{"compound": "intermetallic Al3Sc", "space_group": "Pm-3m", "system": "Rh solute, rich limits set by the pure elements or spontaneous vacancies, ignoring other compounds", "method": "optB86b-vdW on r2SCAN geometries", "remark": "the same calculation in r2SCAN missed its lab check", "activation energy for Al-vacancy-mediated diffusion at equilibrium under Al-rich conditions, referenced to the most stable site [eV]": 3.16, "equilibrium activation energy for diffusion by the Al vacancy mechanism, relative to its most stable site (Sc-rich limit) [eV]": 2.52}
{"compound": "intermetallic NiAl", "space_group": "Pm-3m", "system": "W solute, rich limits set by the pure elements or spontaneous vacancies, ignoring other compounds", "method": "RPBE on r2SCAN geometries", "remark": "the same calculation in r2SCAN missed its lab check", "equilibrium activation energy for diffusion by the Al vacancy mechanism, relative to its most stable site (Ni-rich limit) [eV]": 2.94, "activation energy for Al-vacancy-mediated diffusion at equilibrium under Al-rich conditions, referenced to the most stable site [eV]": 4.56}
{"compound": "intermetallic TiAl3", "space_group": "I4/mmm", "system": "Ni solute, rich limits set by the pure elements or spontaneous vacancies, ignoring other compounds", "method": "optB86b-vdW on r2SCAN geometries", "remark": "the same calculation in r2SCAN missed its lab check; this route is in doubt", "equilibrium activation energy for diffusion by the Al vacancy mechanism, relative to its most stable site (Ti-rich limit) [eV]": 2.89, "activation energy for Al-vacancy-mediated diffusion at equilibrium under Al-rich conditions, referenced to the most stable site [eV]": 4.28}
{"compound": "intermetallic CuAl2", "space_group": "I4/mcm", "system": "Rh solute, rich limits set by the pure elements or spontaneous vacancies, ignoring other compounds", "method": "PBEsol on r2SCAN geometries", "remark": "the same calculation in r2SCAN missed its lab check; this route is in doubt", "equilibrium activation energy for diffusion by the Al vacancy mechanism, relative to its most stable site (Cu-rich limit) [eV]": 2.75, "activation energy for Al-vacancy-mediated diffusion at equilibrium under Al-rich conditions, referenced to the most stable site [eV]": 3.80}